MoBr3 (space group Pmmn, no. 59); DFT (r2SCAN); spin magnetic moment of Mo 1.92 μB
cubic GaMo4S8; optB86b-vdW; spin magnetic moment of Mo 0.15 μB
MoI2 (space group Cmce, no. 64); vdW-DF-cx; spin magnetic moment of Mo 0.00 μB
monoclinic MoO2 (space group P2_1/c, no. 14); DFT-LDA; spin magnetic moment of Mo 0.00 μB